Sc4Au4Sn3Ge (space group P-43m, No. 215) was studied in HSE06 hybrid DFT (remark: doubtful: it includes the strain energy of another functional's geometry), where its energy of mixing from ScAuSn and ScAuGe in the F-43m structure equals 10.69 meV/atom.